Computed values

When gaseous BaH (name: barium monohydride) is calculated with ωB97M-V//ωB97X-D3(BJ), the Ba 6s character of the orbital vacated on vertical ionization is 81 %, the H 1s character of the orbital vacated on vertical ionization is 6 %, the proportion of the orbital losing an electron on vertical ionization that is not described by the free atoms' occupied shells is 13 % and the root-mean-square (RMS) radius of the orbital from which the electron is removed in vertical ionization is 2.7 angstrom.